Simulation summary

HSE06 predicts that BiAs3O6 [#212] has a calculated min. direct gap of 4.38 eV.
r2SCAN gives Sr2PtO4 [I41/acd] a bulk modulus K of 136 GPa.
r2SCAN predicts that ZrAsP [#51] has a D_calc of 6.09 g/cm^3, a decomposition energy (negative if stable) of 41 meV atom⁻¹, an E_coh of 4.98 eV/atom and a N(E_F) of 0.33 per eV per atom.
r2SCAN+rVV10 gives Cd4HgTeSe4 [#82] a bulk modulus K of 51 GPa.
r2SCAN gives interstitial Li (Li_i) in Sr5Li10Ge4SiO20 [#82] an E_b of one added Li atom of -2.70 eV, a single-Li insertion potential of -2.70 V, a ΔV on adding one Li atom of 15.1 Å3, a net spin moment change of the simulation cell after inserting one lithium atom of 0.00 μB and an onset potential for lithium insertion of -2.70 V.
r2SCAN+rVV10 gives Zr5Cs2N6 [#147] a volume per atom of 28.7 Å³ per atom.
r2SCAN+U+rVV10 gives a (001)-oriented surface of Cu3LuO6 [#12] an E_surf of 0.62 J/m2.
r2SCANh predicts that Y11Ga20CrO48 [C2] (remark: the magnetic order is undecided) has a maximum atomic magnetic moment μ_max of 2.50 μB and a magnetization of 0.04 T.
r2SCAN gives a (120)-oriented surface of Si39C41 [#81] (remark: may be polar) an E_surf of 3.69 J/m2.
r2SCAN+U+rVV10 predicts that a (001)-oriented surface of Fe2Li2O3 [#5] has an ionisation energy of 2.07 eV.
HSE06 predicts that Si2Se3S [#4] has a calculated band-gap energy of 3.42 eV.
r2SCAN+rVV10 predicts that AlBa3N3 [#14] has a shear modulus of 26 GPa and a Young's modulus of elasticity of 69 GPa.
r2SCAN gives Cs4MgIn2As4 [Pccm] a shear modulus of 7 GPa and a Young's modulus of elasticity of 19 GPa.
r2SCAN predicts that TaScCaSrO6 [#7] has a magnetic moment per atom of 0.00 μB/atom.
RPBE gives a (001)-oriented surface of Mo12C [#129] (slab: large) a RPBE adsorption energy of H of -0.19 eV, a RPBE E_ad(CO) of -1.09 eV and a ΔE_H* − ΔE_CO* from RPBE of 0.90 eV.
r2SCAN predicts that a (111)-oriented surface of ScY3O6 [#206] has an E_surf of 1.05 J/m2.